DFT-PBEsol predicts that WSiC2 (Pmn21) (+1.5% biaxial strain in the (010) plane) has a first-shell C bond distance (max.) of 2.106 Å and a strain perpendicular to the (010) plane of -1.324 %.

DFT-PBE predicts that Co2C (Pnnm) has a first-shell C bond distance (max.) of 1.899 Å.